DFT results

## Ti₄C₃O in R3̄m, no. 166, neutral titanium vacancy (VTi) (next to 3 C and 3 O), 32-atom cell
PBEsol+DMFT results
largest persistent d-electron local moment in the paramagnet: 0.074 μB
max. d-shell μ_inst: 1.507 μB

## CrAu₁₂In₃ in P4/mmm, no. 123, neutral indium vacancy (VIn) (site 1 of 2), 32-atom cell
PBEsol+DMFT results
largest persistent d-electron local moment in the paramagnet: 4.541 μB
max. d-shell μ_inst: 4.596 μB

## YNb₂B₆(101̄0) surface in P6/mmm, no. 191, 9.4 Å film
PBEsol+DMFT results
largest persistent d-electron local moment in the paramagnet: 0.067 μB
max. d-shell μ_inst: 1.694 μB
m*/m_band: 1.048

## Hf₄TaNb₃N₈ in Pm, no. 6, tungsten incorporated on the hafnium sublattice (WHf) (site 3 of 4), 1 in 8
PBEsol+DMFT results
largest persistent d-electron local moment in the paramagnet: 0.080 μB
max. d-shell μ_inst: 1.580 μB

## Co₄Ga₃Ge(110) surface in P4/mmm, no. 123, 4.0 Å film
PBEsol+DMFT results
largest persistent d-electron local moment in the paramagnet: 0.767 μB
max. d-shell μ_inst: 1.522 μB
m*/m_band: 2.302

## Cr₃CoTe₄Br₄ in P1, no. 1
PBEsol+DMFT results
largest persistent d-electron local moment in the paramagnet: 3.597 μB
max. d-shell μ_inst: 3.778 μB

## Mn₂GaGe(110) surface in I4mm, no. 107, 3.8 Å film
PBEsol+DMFT results
largest persistent d-electron local moment in the paramagnet: 3.806 μB
max. d-shell μ_inst: 3.900 μB

## FeZn₂(001) surface in Cmcm, no. 63, 6.3 Å film
PBEsol+DMFT results
largest persistent d-electron local moment in the paramagnet: 2.239 μB
max. d-shell μ_inst: 2.534 μB

## Nb7WCo16 in P-43m
PBEsol+DMFT results
largest persistent d-electron local moment in the paramagnet: 0.269 μB
max. d-shell μ_inst: 1.754 μB
m*/m_band: 1.397

## K₂MnSe₂ in Ibam, no. 72, neutral potassium vacancy (VK), 30-atom cell
PBEsol+DMFT results
remark: not the ground state
largest persistent d-electron local moment in the paramagnet: 4.713 μB
max. d-shell μ_inst: 4.744 μB

## Ag₂NiCr₂Se₆ in C2/m, no. 12
PBEsol+DMFT results
largest persistent d-electron local moment in the paramagnet: 3.278 μB
max. d-shell μ_inst: 3.493 μB

## LaFeO3 in Imma, neutral Fe vacancy, 40-atom cell
PBEsol+DMFT results
largest persistent d-electron local moment in the paramagnet: 4.479 μB
max. d-shell μ_inst: 4.535 μB

## Ca₂CuO₃ (dicalcium cuprate) in Immm, no. 71
PBEsol+DMFT results
largest persistent d-electron local moment in the paramagnet: 0.749 μB
max. d-shell μ_inst: 0.905 μB

## Mn₂AgAl₃ in P4/mmm, no. 123, neutral aluminum vacancy (VAl) (next to 4 Al and 8 Mn), 24-atom cell
PBEsol+DMFT results
largest persistent d-electron local moment in the paramagnet: 2.728 μB
max. d-shell μ_inst: 3.077 μB

## Tl₂MnGeCl₆ in R3̄, no. 148, neutral chlorine self-interstitial (Clᵢ), 30-atom cell
PBEsol+DMFT results
remark: not the ground state
largest persistent d-electron local moment in the paramagnet: 4.842 μB
max. d-shell μ_inst: 4.858 μB

## W₆IrCo in Pm3̄, no. 200
PBEsol+DMFT results
largest persistent d-electron local moment in the paramagnet: 0.464 μB
max. d-shell μ_inst: 1.565 μB

## Mn2CoAl in F-43m, Li substituting for Mn (next to 4 Co and 4 Mn), 1 in 16
PBEsol+DMFT results
largest persistent d-electron local moment in the paramagnet: 3.199 μB
max. d-shell μ_inst: 3.445 μB

## WMoSSe3 in Pm
PBEsol+DMFT results
largest persistent d-electron local moment in the paramagnet: 0.000 μB
max. d-shell μ_inst: 1.738 μB

## TaIrCo4 in F-43m, Zn substituting for Co, 1 in 16
PBEsol+DMFT results
largest persistent d-electron local moment in the paramagnet: 0.522 μB
max. d-shell μ_inst: 1.521 μB

## MnAl2Ge, (001) film, about 8 Å thick (on the ordered crystal's own axes), with Ga for the outermost Al
PBEsol+DMFT results
largest persistent d-electron local moment in the paramagnet: 1.962 μB
max. d-shell μ_inst: 2.594 μB

## Hf2ZrVN4 in R3m
PBEsol+DMFT results
largest persistent d-electron local moment in the paramagnet: 1.789 μB
max. d-shell μ_inst: 2.346 μB

## FeIr₃Ga₂(101) surface in P4/mmm, no. 123, 8.5 Å film
PBEsol+DMFT results
largest persistent d-electron local moment in the paramagnet: 2.824 μB
max. d-shell μ_inst: 2.990 μB

## Au₂Pd₃Sn₂ in C2/m, no. 12
PBEsol+DMFT results
largest persistent d-electron local moment in the paramagnet: 0.000 μB
max. d-shell μ_inst: 0.651 μB

## ScFeCo₂Sb₂ in Pmn2₁, no. 31, copper incorporated on the cobalt sublattice (CuCo) (next to 1 Fe, 4 Sb and 3 Sc), 1 in 8
PBEsol+DMFT results
largest persistent d-electron local moment in the paramagnet: 2.637 μB
max. d-shell μ_inst: 2.812 μB

## TaW₂Mo in P4mm, no. 99
PBEsol+DMFT results
largest persistent d-electron local moment in the paramagnet: 0.078 μB
max. d-shell μ_inst: 1.720 μB
m*/m_band: 1.027

## Ruddlesden-Popper strontium orthotitanate in I4/mmm, no. 139, molybdenum incorporated on the titanium sublattice (MoTi), 1 in 5
PBEsol+DMFT results
largest persistent d-electron local moment in the paramagnet: 1.588 μB
max. d-shell μ_inst: 2.043 μB

## Ni₆InSb in P6̄m2, no. 187, neutral nickel vacancy (VNi) (site 1 of 2), 24-atom cell
PBEsol+DMFT results
largest persistent d-electron local moment in the paramagnet: 0.117 μB
max. d-shell μ_inst: 0.992 μB

## Nb₃NiS₆ in P6₃22, no. 182
PBEsol+DMFT results
largest persistent d-electron local moment in the paramagnet: 0.616 μB
max. d-shell μ_inst: 1.677 μB

## Rb₂Co₂NiS₄ in Fmmm, no. 69
PBEsol+DMFT results
largest persistent d-electron local moment in the paramagnet: 1.105 μB
max. d-shell μ_inst: 1.551 μB

## TaRuNi₄ in F4̄3m, no. 216
PBEsol+DMFT results
largest persistent d-electron local moment in the paramagnet: 0.281 μB
max. d-shell μ_inst: 1.536 μB

## Ru2Al3 in I4/mmm, Ge substituting for Ru, 1 in 10
PBEsol+DMFT results
largest persistent d-electron local moment in the paramagnet: 0.084 μB
max. d-shell μ_inst: 1.381 μB

## V6Ge2P in P31m, neutral Ge vacancy, 27-atom cell
PBEsol+DMFT results
largest persistent d-electron local moment in the paramagnet: 0.310 μB
max. d-shell μ_inst: 1.934 μB